Simulation summary

1. cubic ScCo3C (space group Pm-3m, No. 221), dilute Sr impurity: r²SCAN (remark: it replaces Sc) heat of solution ΔH_sol at the solubility limit 2.16 eV, solute-induced volume change 7.5 Å³ per solute atom
2. hexagonal Y5Ge3 (space group P6_3/mcm, No. 193), dilute germanium-site boron (BGe): r²SCAN heat of solution ΔH_sol at the solubility limit 0.99 eV, solute-induced volume change -11.1 Å³ per solute atom